At the r2SCAN+rVV10 level, Y₄SbO₄Br (Cmmm, #65) shows a magnetic moment per atom of 0.00 μB/atom.
According to DFT (r2SCAN), VMnP₂ (Pmn2₁, #31) has a magnetic moment per atom of 0.00 μB/atom.
According to r2SCAN+U, hexagonal CoO has a magnetic moment per atom of 0.00 μB/atom.
At the r2SCAN+rVV10 level, Na₃ScBr₆ (Fm3̄m, #225) shows a magnetic moment per atom of 0.00 μB/atom.
At the r2SCAN+rVV10 level, KH3PO4Cl (P21) shows a magnetic moment per atom of 0.00 μB/atom.
At the HSEsol level, CsNbI₄Cl₂ (I4̄m2, #119) shows a magnetic moment per atom of 0.00 μB/atom.
According to DFT (r2SCAN), LuScCu₂Si₂ (P6̄m2, #187) has a magnetic moment per atom of 0.00 μB/atom.
According to DFT (r2SCAN), Y2Si2O7 (Pnma) has a magnetic moment per atom of 0.00 μB/atom.
At the DFT (r2SCAN) level, body-centered cubic Rb shows a magnetic moment per atom of 0.00 μB/atom.
According to DFT (PBE), NiGeP2 (Immm) has a magnetic moment per atom of 0.00 μB/atom.
At the DFT (r2SCAN) level, NaCdIn₂Sn (P4/nmm, #129) shows a magnetic moment per atom of 0.00 μB/atom.
According to DFT (r2SCAN), Sc₂MgCu₂ (Cmmm, #65) has a magnetic moment per atom of 0.00 μB/atom.